When a substitutional Na impurity at the Al site in melt-quenched amorphous Al–O (40 at.% Al and 60 at.% O) is calculated with HSE06 (remark: this method failed its lab check; a learned potential made the glass), the site-to-site spread (1σ) of the (0/-1) transition level above the valence band maximum is 0.20 eV, the site-to-site spread (1σ) of the (-1/-2) transition level above the valence band maximum is 0.30 eV and the site-to-site spread (1σ) of the (0/-2) transition level above the valence band maximum is 0.16 eV. We ran HSE06 on a C interstitial in melt-quenched amorphous La–Si–O (18.2 at.% La, 18.2 at.% Si and 63.6 at.% O) (remark: this method failed its lab check; a learned potential made the glass; often metastable) and found that its site-to-site spread (1σ) of the (+1/0) transition level above the valence band maximum is 0.50 eV. When a substitutional H impurity at the O site in melt-quenched amorphous La–Hf–O (18.2 at.% La, 18.2 at.% Hf and 63.6 at.% O) is calculated with HSE06 (remark: this method failed its lab check; a learned potential made the glass; the carrier often lies away from the defect), the site-to-site spread (1σ) of the (+1/0) transition level above the valence band maximum is 0.21 eV, the site-to-site spread (1σ) of the (0/-1) transition level above the valence band maximum is 0.32 eV and the site-to-site spread (1σ) of the (+1/-1) transition level above the valence band maximum is 0.18 eV. We ran HSE06 on P on Sc's site in amorphous Sc2O3 (remark: this method failed its lab check; a learned potential made the glass) and found that its site-to-site spread (1σ) of the (+2/+1) transition level above the valence band maximum is 0.17 eV, its site-to-site spread (1σ) of the (+1/0) transition level above the valence band maximum is 0.25 eV, its site-to-site spread (1σ) of the (0/-1) transition level above the valence band maximum is 0.34 eV and its site-to-site spread (1σ) of the (+2/0) transition level above the valence band maximum is 0.15 eV. We ran HSE06 on interstitial N in amorphous HfAl2O5 (remark: this method failed its lab check; a learned potential made the glass) and found that its site-to-site spread (1σ) of the (0/-3) transition level above the valence band maximum is 0.25 eV. We ran HSE06 on a substitutional Ag impurity at the Hf site in melt-quenched amorphous Hf–Si–O (16.7 at.% Hf, 16.7 at.% Si and 66.7 at.% O) (remark: this method failed its lab check; a learned potential made the glass) and found that its site-to-site spread (1σ) of the (0/-1) transition level above the valence band maximum is 0.36 eV, its site-to-site spread (1σ) of the (-1/-2) transition level above the valence band maximum is 0.41 eV, its site-to-site spread (1σ) of the (-2/-3) transition level above the valence band maximum is 0.59 eV, its site-to-site spread (1σ) of the (0/-2) transition level above the valence band maximum is 0.28 eV and its site-to-site spread (1σ) of the (-1/-3) transition level above the valence band maximum is 0.29 eV. When a substitutional S impurity at the Ti site in melt-quenched amorphous Ti–O (33.3 at.% Ti and 66.7 at.% O) is calculated with HSE06 (remark: this method failed its lab check; a learned potential made the glass), the site-to-site spread (1σ) of the (+2/0) transition level above the valence band maximum is 0.13 eV. We ran HSE06 on Yb on Y's site in amorphous Y2O3 (remark: this method failed its lab check; a learned potential made the glass; the carrier often lies away from the defect) and found that its site-to-site spread (1σ) of the (+1/0) transition level above the valence band maximum is 0.26 eV. When Cr on Si's site in amorphous Al2SiO5 is calculated with HSE06 (remark: this method failed its lab check; a learned potential made the glass; HSE06 spreads holes too much in silica), the site-to-site spread (1σ) of the (+1/0) transition level above the valence band maximum is 0.33 eV, the site-to-site spread (1σ) of the (0/-1) transition level above the valence band maximum is 0.45 eV and the site-to-site spread (1σ) of the (-1/-2) transition level above the valence band maximum is 0.44 eV. We ran HSE06 on Re on Hf's site in amorphous HfO2 (remark: this method failed its lab check; a learned potential made the glass) and found that its site-to-site spread (1σ) of the (+3/+2) transition level above the valence band maximum is 0.09 eV, its site-to-site spread (1σ) of the (+2/+1) transition level above the valence band maximum is 0.27 eV, its site-to-site spread (1σ) of the (+1/0) transition level above the valence band maximum is 0.22 eV and its site-to-site spread (1σ) of the (0/-1) transition level above the valence band maximum is 0.43 eV. We ran HSE06 on interstitial F in amorphous WO3 (remark: this method failed its lab check; a learned potential made the glass) and found that its site-to-site spread (1σ) of the (0/-1) transition level above the valence band maximum is 0.24 eV. When a Cu interstitial in melt-quenched amorphous In–O (40 at.% In and 60 at.% O) is calculated with HSE06 (remark: this method failed its lab check; a learned potential made the glass; often metastable), the site-to-site spread (1σ) of the (+2/+1) transition level above the valence band maximum is 0.22 eV.